First-principles data

When the Si_{N}-Mg_{Si} complex in β-silicon nitride in P6_3/m (N site with 3 Si ligands, mean bond length 1.73 Å, net spin moment 0 μB when the charge is +1 and 1 μB when it is 0) is calculated with DD-r²SCAN (remark: such values missed their lab check), the emission linewidth at 0 K for electron capture by the +1 charge state is 0.57 eV and the PL band width W(0 K) for hole capture by the 0 state is 0.55 eV. We ran r²SCAN on HSE06 geometries on the Rh_{Ti} defect in rutile (titania) (charge +2, spin 3/2, about C2 symmetry, nucleus: O with 1 Rh at 1.82 Å and 2 Ti at 2.19 to 2.20 Å, 1.82 Å from the atom with the most spin, mean of 2 alike) (remark: the ground state is unsure; in a test radical the isotropic part was over 25% off the all-electron value) and found that its ¹⁷O Fermi contact term is -20.5 MHz and its A_dip(¹⁷O) (A∥ = A_iso + 2A_dip) is -15.6 MHz. When Y on Hf's site next to Y on Hf's site in monoclinic HfO2 in P21/c (charge -1, spin 1/2, about C1 symmetry, nucleus: Hf with 7 O at 2.04 to 2.26 Å, 3.89 Å from the atom with the most spin) is calculated with r²SCAN on HSE06 geometries (remark: a lower, rearranged state exists), the atomic spin population (Voronoi partitioning) is -0.001 electrons. We ran optB88-vdW//rev-vdW-DF2 on CH3CCH2* on Si/Ti-terminated Ti5Si3(0001) (remark: the same calculation in rev-vdW-DF2 missed its lab check; the program warned about an electronic state; some starts fell apart, so it may be short-lived) and found that its formation energy relative to CH4(g) and H2(g) is 1.19 eV. We ran r²SCAN+rVV10 on a free-standing (110) film of 8 cation layers cut from cubic (fluorite, Fm-3m) CeO2 (with 2 NH3 taken up on each face per 42 Å² cell) (remark: not checked against measurements; sensitive to the arrangement of H) and found that its magnitude of the vacuum potential step across the slab is 0.01 eV and its ΔIP vs. bare film (bulk VBM reference, mean of both surfaces) is -1.05 eV. When the Tc_{Si} defect in 4H-silicon carbide (4H polytype, charge +1, spin 1, on the quasi-cubic site of Si, about C3v symmetry, nucleus: C with 3 Si at 1.89 to 1.91 Å and 1 Tc at 1.97 Å, 1.97 Å from the atom with the most spin, mean of 3 alike) is calculated with r²SCAN on HSE06 geometries, the atomic spin population (Voronoi partitioning) is 0.033 electrons. When the H2O2-induced oxidation in water of the Ga–As linkage in a Ga(OH)2(H2O)–AsH2 cluster representing GaAs (multistep oxidation in 1 M etchant with 3 extra explicit solvent waters) is calculated with LC-ωPBE-D3(BJ)/SMD//B3LYP-D4 (remark: this method missed its lab check; B3LYP-D4 and ωB97M-V disagree, so the saddle may be misplaced; the metal has fewer neighbors than in many solids, so may react far more easily than its film; the metal may hold too few waters; ωB97M-V's barriers on metals are below measured ones), the log10 k (Eyring, per bond, k in s⁻¹, 25 °C, 1 M etchant) is -12.4. We ran r2SCAN on a Zn atom (bonded to 4 O; 3.42 Å from the defect) at an O vacancy holding one H (charge +1; as H on metal; the missing O was bonded to 1 In and 2 Zn; nearest metals Zn at 1.7 Å, Zn at 1.7 Å, Zn at 2.8 Å, In at 3.0 Å and In at 3.3 Å) in a-In–Ga–Zn–O with cation ratio In:Ga:Zn = 1:1:4 (remark: such values missed their lab check; a learned potential made the glass; includes a lasting rearrangement of the glass) and found that its zinc-67 quadrupolar coupling C_Q is 16.5 MHz and its η (EFG) is 0.67. When migration of the Li interstitial in cubic ZrC (zirconium monocarbide) in Fm-3m is calculated with r2SCAN, the Bader atomic charge of lithium in the transition-state configuration is 0.78 e, the Li magnetic moment at the saddle point is 0 μ_B, the relaxation volume at the saddle point is 10.5 Å³, the shortest Li-C interatomic distance at the saddle point is 1.82 angstrom and the shortest Li-Zr interatomic distance at the saddle point is 2.04 angstrom. When an O atom (neighbours Ga at 1.87 Å (which has 4 O), Zn at 2.00 Å (4 O), Zn at 2.05 Å (4 O), Zn at 2.13 Å (4 O)) in amorphous Ga-Zn-O with Ga:Zn = 1:2 (defect-free, melt-quenched sample 7, broadened by 1 eV, energy scale aligned to the experimental peak of ZnO) is calculated with r²SCAN with half a core hole (remark: such values missed their lab check; a learned potential made the glass), the O K-edge onset energy (σ = 0.25 Mb) is 532.24 eV, the O K-edge XAS centroid (528–548 eV) is 539.05 eV, the location of the 1st of 3 maxima in the O K-edge absorption cross-section is 535.1 eV, the E_peak (O K-edge XAS, 2nd of 3 peaks) is 537.7 eV and the hν at O K-edge XAS peak 3 of 3 is 544.2 eV. We ran r2SCAN on a Ga atom (bonded to 4 O; 3.88 Å from the defect) at an O vacancy (charge +2; the missing O was bonded to 2 Ga and 1 Zn; nearest metals Zn at 1.7 Å, Ga at 2.2 Å, Ga at 2.6 Å, Ga at 3.1 Å and Zn at 3.1 Å) in amorphous Ga-Zn-O with Ga:Zn = 2:1 (remark: not checked against measurements; a learned potential made the glass; includes a lasting rearrangement of the glass; without the cell's charged background, about 0.2 eV higher per unit of positive charge; with the core hole its sign may differ) and found that its Ga 1s binding energy shift without final-state effects, relative to the Ga average in the defect-free film is 0.03 eV and its defect-induced initial-state shift in the Ga 1s binding energy of the same atom is -0.05 eV. When substitutional Sb on a Si site at the C54 TiSi2(001)/bcc Ta(110) coincidence interface (substituting for Si 0.9 Å from the interface plane, one solute atom per 1.18 nm², matched at 6:15 surface cells, rotated by 10.7°, Ta strained by 1.6% and 0.2%, with a the shortest axis and c the longest) is calculated with r2SCAN (remark: not checked against measurements; an idealized interface, with no sites tried inside the Ta), the E_seg vs. substitutional solute in bulk TiSi2 (E_seg < 0: segregation favored) is -0.52 eV. When interstitial O near the interface of SiO2 on the polar faces of GaN (0.2 Å into the GaN from interface 1, the Ga face, (0001), of GaN against SiO2, bonded to 2 Ga + 1 N at charge +2, bonded to 3 Ga at charge -2) is calculated with HISS (remark: one site in one model; the same calculation in HSE06 missed its lab check), the U_eff (q = +1) is 1.15 eV, the U_eff (q = 0) is 2.06 eV and the U_eff (q = -1) is -0.51 eV. When ZrSSe/SnS2 heterobilayer (top/bottom) in AbC/AcB stacking, upper layer Se-Zr-S bottom to top (bottom-up stacking notation, uppercase anions, strained into a commensurate 1×1 cell) is calculated with LDA (remark: not checked against measurements), the valence band edge referenced to the upper vacuum level is -5.835 eV and the E_CBM w.r.t. the vacuum above the top surface is -5.499 eV. We ran r2SCAN on interstitial F in Hf in P63/mmc (most stable site, F next to 6 Hf) (remark: rough, from a coarse k-mesh) and found that its relaxation volume ΔV_rel is 5.1 Å³. We ran PBEsol on the band of the bend of OH bonded to Ga and In (the lower in wavenumber of 2 such; one mode per cell) at the reacting site before the step O-H* + Si(OEt)4 → O-Si(OEt)3* + EtOH on amorphous InGaZnO4 surface with 6.9 OH groups per nm² (cell area 1.2 nm²) (remark: not checked against measurements; one small patch, and a learned potential made the glass; less sure, as it couples to atoms that were held) and found that its infrared intensity per cell for polarization perpendicular to the surface is 2.4 km/mol.